DFT results

| formula | space group | system | theory | remark | A(¹¹⁵In) principal value (smallest in magnitude) [MHz] | A(¹¹⁵In) principal value (second largest in magnitude) [MHz] | largest-magnitude principal value of the ¹¹⁵In hyperfine tensor [MHz] |
|---|---|---|---|---|---|---|---|
| HfO2 | Pca2_1 | In_Hf, charge -2, spin 1/2, about C1 symmetry, nucleus: In with 5 O at 2.15 to 2.41 Å, part of the defect and with the most spin | HSE | this charge is never the stable one; the electron may be partly the host's own; the isotropic part lacks core polarization | 12727 | 12728 | 12792 |
| GaN | - | F_N-In_Ga pair, charge +1, spin 1/2, about Cs symmetry, nucleus: In with 3 N at 2.12 Å, part of the defect and with the most spin | HSE | this charge is never the stable one; the isotropic part lacks core polarization | 3304 | 3308 | 3670 |